Calculated properties

formula	space group	case	theory	remark	result
Mo2CuAl5	P4/mmm, No. 123	neutral B in an interstitial position (B(i)), 32-atom host supercell	PW91	-	mean density of states in a window of roughly ±0.4 eV centred on E_F 0.205 states/eV per atom
KLaTi2O6	P4/mmm, No. 123	Ca substitutional on K (CaK), sublattice concentration 1/4	PET-OMat-S (machine-learned potential)	-	energy of substitution -2.00 eV
FeCoNi	I4mm	(100) surface, 4.9 Å film	PBEsol	-	mean nearest-neighbour distance 2.346 angstrom; film thickness (nucleus to nucleus) 3.524 angstrom; shortest interatomic contact 2.269 angstrom
TiMo5	P2/m, No. 10	-	PBEsol	-	mean atomic volume 15.3 A^3/atom
ZnWO4	P2/c	P substituting for O (2-fold site), 1 in 16	HSE06	-	calculated widest gap in the density of states around E_F 1.926 eV; calculated E_LUMO − E_HOMO 1.926 eV; net spin magnetic moment per cell 1 Bohr magnetons; largest atomic spin magnetic moment 0.313 Bohr magnetons
Ag2CuSn	Pmmn	(100) surface, 9.4 Å film	RPBE	-	γ_surf 0.64 J/m²
Ti4CN3	Cmmm, No. 65	neutral C on the N site (CN) (site 1 of 2), 32-atom supercell, elemental reference states	RPBE	doubtful: it includes the strain energy of another functional's geometry	E_f 1.65 eV
Ba2ZrNbO6	Fm-3m, No. 225	Fe substitutional on Nb (FeNb), sublattice concentration 1/4	PBE	doubtful	length of lattice vector a 8.312 angstrom; average of the 6 shortest interatomic distances from the doping site 2.069 angstrom; ΔV_atom/V_atom -1.583 %
Ta4Nb2AsPC4	Cm	-	PET-OMAD-S (machine-learned potential)	-	mean atomic volume 14.0 A^3/atom
ordered W0.5Mo0.5Se2	Pmma, No. 51	two-dimensional crystal, number of layers: 1	rVV10	-	mean nearest-neighbour distance 2.574 angstrom; thickness d from the bottommost to the topmost atom 3.393 angstrom; length of lattice vector a 3.358 angstrom; lattice constant b 5.817 angstrom
MoSSe	Imm2, No. 44	two-dimensional crystal, 2-layer stack	SCAN	-	E_vac − E_CBM 4.16 eV
matlockite-type PbFI	-	two-dimensional crystal, 2-layer stack	rev-vdW-DF2	-	mean nearest-neighbour distance 2.832 angstrom; thickness d from the bottommost to the topmost atom 15.30 angstrom; average layer-to-layer distance 9.126 angstrom